Crystal; Symmetry; Method; Fermi-level density of states [per eV per atom]
trigonal SrYIrO6; P-31c; r2SCAN meta-GGA; 0.50
tetragonal Ti5Si2P; I4/mcm; r2SCAN meta-GGA; 0.77
monoclinic Ca8Cu2Ga; Cm; r2SCAN meta-GGA; 0.59
tetragonal BaZnGa6; P4/mmm; r2SCAN meta-GGA; 0.25
trigonal Mg2Pd3In; P-3m1; r2SCAN meta-GGA; 0.36
hexagonal RbMo3Te3; P6_3/m; r2SCAN+rVV10; 0.12
orthorhombic Sc2PdCuAl4; Amm2; r2SCAN meta-GGA; 0.30
Rh3IrZn2; P4/mmm; r2SCAN meta-GGA; 0.82
orthorhombic SrLaNi2Sn4; Amm2; r2SCAN meta-GGA; 0.44
tetragonal PdGaAl; I4mm; r2SCAN meta-GGA; 0.22
ScCuZn; P-62m; r2SCAN meta-GGA; 0.64
rhombohedral Zr2FeCo3; R-3m; r2SCAN meta-GGA; 0.73
orthorhombic Pt12InSb3; Fmm2; r2SCAN meta-GGA; 0.36
PuAm2O6; P-3m1; r2SCAN+U; 0.58
Cr3N2; I4/mmm; r2SCAN meta-GGA; 0.10
MgNi3As2; C2/m; r2SCAN meta-GGA; 0.45